{"compound": "pyrochlore Ti2Y2O7", "method": "r²SCAN+rVV10", "cohesive energy [eV/atom]": 7.21}
{"compound": "cubic AlP", "system": "r2SCAN-optimized structure", "method": "diffusion Monte Carlo", "cohesive energy [eV/atom]": 4.19, "measured": "cohesive energy = 198 kcal/mol"}
{"compound": "cotunnite-type SrH2", "space_group": "No. 62", "method": "r2SCAN", "cohesive energy [eV/atom]": 2.82, "measured": "cohesive energy = 2.69 eV per atom"}
{"compound": "C40 VSi2", "method": "r2SCAN", "cohesive energy [eV/atom]": 5.12}
{"compound": "beta-Ga2O3", "system": "r2SCAN-optimized structure", "method": "RPA", "cohesive energy [eV/atom]": 4.71, "measured": "cohesive energy = 4.94 eV per atom (heats of formation)"}
{"compound": "OsSb2", "space_group": "No. 58", "method": "r2SCAN", "cohesive energy [eV/atom]": 4.46}
{"compound": "CdCs2Ge3Se8", "space_group": "No. 19", "method": "r2SCAN", "cohesive energy [eV/atom]": 3.21}
{"compound": "IrSi3", "space_group": "P63mc", "method": "r²SCAN+rVV10", "cohesive energy [eV/atom]": 5.41}
{"compound": "KOs2O6", "space_group": "Fd-3m", "method": "r2SCAN", "cohesive energy [eV/atom]": 5.08}
{"compound": "olivine-type Cd2GeO4", "space_group": "Pnma", "method": "r²SCAN+rVV10", "cohesive energy [eV/atom]": 4.20}
{"compound": "rhombohedral B4C", "space_group": "R-3m", "system": "on the r2SCAN structure", "method": "AFQMC", "cohesive energy [eV/atom]": 6.34, "measured": "cohesive energy = 6.36 eV per atom (rhombohedral, atomization energy from thermochemical data at 298 K)"}
{"compound": "Cu6Sn5", "space_group": "C2/c", "method": "r2SCAN", "cohesive energy [eV/atom]": 3.57}
{"compound": "barium hexaferrite (Fe12BaO19)", "method": "r2SCAN", "cohesive energy [eV/atom]": 5.29}
{"compound": "spinel Co3S4", "method": "r2SCAN", "cohesive energy [eV/atom]": 4.25}
{"compound": "Mn2SrAs2", "space_group": "No. 164", "method": "r2SCAN", "cohesive energy [eV/atom]": 3.73}
{"compound": "antifluorite Rb2S", "space_group": "Fm-3m", "method": "r2SCAN", "cohesive energy [eV/atom]": 2.69, "measured": "cohesive energy = 191.1 kcal/mol (experimental atomization energy per formula unit)"}